We ran r2SCAN+D3(BJ) on C6H5I2N in P2_12_12_1, no. 19 (remark: doubtful) and found that its electron effective mass is 1.95 m_0.